Computed values

Compound; Symmetry; Case; Functional; Remark; Result
cubic Si; #227; Pd substituting for Si at an undissociated screw dislocation, Burgers vector 1/2⟨110⟩, line along ⟨110⟩, core structure: glide set, reconstructed with a double period, one defect per 15.4 Å of line; DFT-r2SCAN; not checked against measurements; "charge transition level ε(+1/0) in the bulk, relative to the VBM 0.24 eV; charge transition level ε(0/-1) in the bulk, relative to the VBM 0.66 eV"
hexagonal SiC; #186; substitutional Cl on the C site at the Si core of the vacancy Frank partial, 4H polytype, b = 1/4[0001], u = ⟨11-20⟩, stacking-fault plane (0001), lowest-energy core model found, linear defect density 1 per 12.3 Å; DFT-r2SCAN; not checked against measurements; "charge transition level ε(+3/+1) at the dislocation core, relative to the bulk VBM 0.60 eV; charge transition level ε(+3/+2) in the bulk, relative to the VBM 1.36 eV; charge transition level ε(+2/+1) in the bulk, relative to the VBM 1.81 eV; charge transition level ε(+1/0) in the bulk, relative to the VBM 2.05 eV; charge transition level ε(0/-1) in the bulk, relative to the VBM 2.45 eV"